tetragonal Pb$_2$FeNbO$_6$ (P4/mmm), biaxially strained by -1% in the (100) plane; GGA-PBE; magnetic moment 0.40 μ_B/atom
tetragonal HfVN$_2$ (P4/mmm), ferromagnetically ordered; GGA-PBEsol; magnetic moment 0.21 μ_B/atom